## oxygen-vacancy–nitrogen complex near the interface of an amorphous SiO2 film on amorphous InGaZnO4, in the amorphous SiO2, 5.6 Å away from interface 1
HSE06 results
remark: one site in one model; a metastable level; the passivant doesn't stay bonded at the defect; includes a wider rearrangement of the stack; an unsure charge correction; its depth differs with its charge; this method missed its lab check
(+5/+4) charge transition level above the VBM of amorphous InGaZnO4: 0.39 eV